DFT results

Ca4SbTe2I in No. 139 | r²SCAN+SOC | spin-orbit split-off energy: 0.61 eV | valence-band spin-splitting energy: 0.00 meV | valence-band spin-splitting coefficient α: 0.00 eV Å | conduction-band spin splitting: 0.00 meV | k-linear conduction-band spin-splitting coefficient: 0.00 eV Å
CrSnTe3 in No. 148 | r²SCAN+rVV10 | Cr local moment: 3.06 Bohr magnetons | Te local moment: -0.15 Bohr magnetons
Cs4RbI5 in No. 71 | r²SCAN+rVV10 | electron density-of-states effective mass: 0.35 mₑ | N_c at 300 K: 5.2e+18 cm^-3 | energy separation to the next conduction band: 0.41 eV | hole effective mass m_p*: 3.0 mₑ | hole DOS mass m_dh: 5.7 mₑ | effective valence band density of states (300 K): 3.4e+20 cm^-3
Cu3Ag in No. 65 | DFT-r2SCAN | mean ε2 over 800–2500 nm (interband only, no Drude term): 5.5
Mn2VSe6 in C2/m | r²SCAN+rVV10 | Mn-site V_zz: 0.86 ×10²¹ V/m² | Mn-site field-gradient asymmetry parameter: 0.71 | unsigned quadrupole coupling constant (QCC) of Mn: 6.86 MHz | maximum manganese nuclear quadrupole resonance (NQR) frequency: 1.90 MHz | V-site V_zz: -3.59 ×10²¹ V/m² | V-site field-gradient asymmetry parameter: 0.52
HgGaCl4 in No. 2 | r²SCAN+rVV10 | electron density-of-states effective mass: 2.2 mₑ | N_c at 300 K: 8.1e+19 cm^-3 | energy separation to the next conduction band: 1.42 eV | hole effective mass m_p*: 2.3 mₑ | hole DOS mass m_dh: 4.1 mₑ | effective valence band density of states (300 K): 2.1e+20 cm^-3
La7In in No. 225 | DFT-r2SCAN | bulk modulus K: 29 GPa
Mg3Pd4Zn4 in No. 139 | DFT-r2SCAN | position of the reflectivity dip: 410 nm | reflectance at the local minimum of the reflection spectrum: 39 %
Mg4WRh5 in P4/mmm | DFT-r2SCAN | W 5d partial density of states at the Fermi level per eV per W atom: 1.25 | Rh 4d partial density of states at the Fermi level per eV per Rh atom: 0.55
C5H6S4 in No. 15 | r²SCAN+SOC | r2SCAN band gap with spin-orbit coupling: 2.35 eV
HfZr2In3 in Cmmm | DFT-r2SCAN (remark: metallic, and in good metals electrons carry most of the heat) | Pugh's ratio B/G: 1.80 | speed of longitudinal sound waves: 4.46 km s⁻¹ | shear sound velocity: 2.52 km s⁻¹ | v_m: 2.80 km s⁻¹ | T_D: 299 K | lower limit of lattice thermal conductivity: 0.68 W/m-K
La5GeBi2 in No. 62 | r²SCAN+rVV10 | atomic volume: 32.8 Å³/atom